Simulation summary

Within r2SCAN+SOC, a (11-20) slab of InAuSb (P3m1) (8.1 Å film) is found to have a work function Φ of 4.53 eV.
Ti3MoGe8 (Pm) was studied in BEEF-vdW, where its calculated band gap equals 0.00 eV.
Within GAM, a (10-10) slab of In3PdCa3Ge2 (P-62m) (12.6 Å film) is found to have a work function Φ of 3.05 eV.
Within r2SCAN meta-GGA, a (0 1 0) slab of molybdenum diarsenide (Cmc2_1) (11.7 Å film) is found to have a density of states within about 0.2 eV of the Fermi energy of 0.277 states/eV per atom.
Within HISS+SOC, a (11-20) slab of ScRbTe2 (P6_3/mmc) (10.6 Å film) is found to have an E_vac − E_CBM of 2.55 eV.
The (100) surface of RhPd3 (I4/mmm) (7.7 Å film) was studied in HSE12s, where its density of states within about 0.2 eV of the Fermi energy equals 0.429 states/eV per atom, its near-EF spin polarization equals -71.97 % and its maximum local spin moment equals 1.793 μB.
The (100) surface of Co2Cu5 (Immm) (3.7 Å film) was studied in MS0, where its work function Φ equals 4.39 eV.
Within PET-OMat-S (machine-learned potential), a (1 0 0) slab of AlPd8Fe2 (C2/m) (6.6 Å film) is found to have a specific surface energy of 1.65 J/m2.
A two-dimensional structure of NiPdTaTe3 was studied in DFT (PBEsol), where its work function Φ equals 4.59 eV.
A neutral Y vacancy defect (v_Y) in AlZnY2 (Fm-3m) (32-atom cell) was studied in DFT-LDA, where its density of states within about 0.4 eV of the Fermi energy equals 0.729 states/eV per atom.
A (0 0 1) slab of beryllium diphosphide (C2/c) (11.2 Å film) was studied in HISS, where its E_vac − E_CBM equals 3.38 eV.
Within SevenNet-l3i5 (machine-learned potential), a neutral Y vacancy defect (v_Y) (site 1 of 2) in ZrHfY2N4 (P2/m) (64-atom cell, from the pure elements) is found to have an E_f of 2.56 eV.
The (11-20) surface of In2AlNAs2 (P3m1) (3.9 Å film) was studied in HSE06 hybrid DFT, where its calculated direct band gap equals 2.488 eV.
Within DFT (PBEsol), a Pb substitutional on Sn (Pb_Sn) (next to 8 In and 4 Sn) in Sn5In4 (I4/mmm) (1 in 15) is found to have a substitutional energy of 0.04 eV.
A neutral As vacancy defect (v_As) in AlB2PAs2 (Imm2) (30-atom cell) was studied in r2SCAN meta-GGA, where its average outward breathing displacement of the defect's nearest neighbours equals 0.244 Å and its largest host-atom relaxation distance equals 0.508 Å.
Within DFT-LDA, a (1 0 0) slab of AgPS (Pnma) (17.7 Å film) is found to have a density of states within about 0.2 eV of the Fermi energy of 0.066 states/eV per atom.